r²SCAN predicts that Ca2Fe2P2N (C2/m) has a compression modulus of 76 GPa.
r²SCAN gives CuAgGa4 (P4/mmm) a compression modulus of 78 GPa.
r²SCAN gives Au2AgCu (#123) a compression modulus of 140 GPa.
r²SCAN gives BaGa2B2O7 (Cmcm) a compression modulus of 89 GPa.